[r²SCAN] PdSiTeO6 [P312, #149]: density = 6.06 g/cm^3, E_compound − E_competing phases = 92 meV/atom, cohesion energy = 4.58 eV/atom
[r2SCAN+rVV10] InSn3Sb [Imma], (100) surface: surface energy = 0.64 J m⁻²
[r²SCAN] TiV5ZnGa [Cmmm, #65]: density = 6.37 g/cm^3, E_compound − E_competing phases = 57 meV/atom, cohesion energy = 4.20 eV/atom, DOS at EF = 0.69 per eV per atom
[derived from r2SCAN and from the RPA on formation and cohesion (on r2SCAN's orbitals)] TiW4SiB2 [I4/mcm, #140]: abs(ΔEf(RPA) − ΔEf(DFT)) = 0.04 eV/atom
[r²SCAN] LaRu2As2 [I4/mmm, #139]: G = 56 GPa, modulus of elasticity = 144 GPa
[r²SCAN] Sc3AlN4 [I-43m, #217]: magnetic moment = 0.00 μB/atom
[r²SCAN] NaNi3Te2O12 [P-3, #147]: ΔEf = -1.05 eV/atom
[r²SCAN] LaMoGa [Pmma, #51] (remark: the magnetic order is undecided): largest local moment = 0.10 Bohr magnetons, saturation magnetization = 0.01 T, abs(P(EF)) = 15 %
[r²SCAN] MoCoPt2 [Pmmn]: atomic volume = 14.2 Å³/atom
[r2SCAN+rVV10] Sc3Si4Bi3 [P2/m, #10]: magnetic moment = 0.00 μB/atom
[r²SCAN] Sc3O5 [P1]: atomic volume = 12.2 Å³/atom
[r²SCAN] Li7Au3Bi6 [I-43d, #220]: ΔEf = -0.29 eV/atom
[r2SCAN+rVV10] Y2VTe5 [C2/m]: atomic volume = 28.3 Å³/atom
[r²SCAN] Ba2SrFeN3 [P6_1, #169]: atomic volume = 21.5 Å³/atom
[r2SCAN+D4] Bi2As2Se3 [R-3m, #166]: density = 7.10 g/cm^3, E_compound − E_competing phases = 72 meV/atom, DOS at EF = 0.06 per eV per atom
[HSE] CuCoF8 [C2/c, #15]: calculated minimum direct band gap = 1.72 eV
[r²SCAN] Mn3Ni2Be20Al5 [Imm2]: calculated Eg = 0.00 eV
[r2SCAN+rVV10] Pd3InAs3 [P2_1, #4]: ΔEf = -0.38 eV/atom
[r²SCAN] Ta2VN5 [P6_3/mmc, #194]: magnetic moment = 0.00 μB/atom
[r2SCAN+rVV10] RuNbO5 [P2/c, #13]: density = 5.83 g/cm^3, E_compound − E_competing phases = 23 meV/atom, cohesion energy = 5.94 eV/atom
[r2SCAN+rVV10] Ag2Cu2O2(SeO3) [P2_1/m, #11]: ΔEf = -0.57 eV/atom
[HSE] Tm3ScS6 [F222, #22] (remark: 4f levels left out): calculated minimum direct band gap = 2.53 eV
[r²SCAN] Cu2GaGe [P21/m]: density = 7.20 g/cm^3, E_compound − E_competing phases = 49 meV/atom, DOS at EF = 0.22 per eV per atom
[r2SCAN+rVV10] La3NbS5 [P2_1/m, #11]: ΔEf = -2.15 eV/atom
[r²SCAN] Ba3YN3 [P1, #1] (remark: the magnetic order is undecided): magnetic moment = 0.01 μB/atom
[GGA-PBEsol] Co2N [Cmmm, #65]: compression modulus = 270 GPa
[r2SCAN+U] Sr2CrTiO6 [Fm-3m, #225]: atomic volume = 11.6 Å³/atom
[r2SCAN+rVV10] Cu5AgP2 [P4mm]: atomic volume = 13.5 Å³/atom
[r²SCAN] SrSc2IrO6 [P1, #1] (remark: the magnetic order is undecided): magnetic moment = 0.00 μB/atom
[r2SCAN+U] FeVO3 [C2, #5]: ΔEf = -2.10 eV/atom
[r²SCAN] Ba3MoS6 [Pbcn]: density = 3.93 g/cm^3, E_compound − E_competing phases = 143 meV/atom, cohesion energy = 4.57 eV/atom
[r²SCAN] WOs [Pm-3m, #221]: density = 20.50 g/cm^3, cohesion energy = 7.59 eV/atom, DOS at EF = 1.336 per eV per atom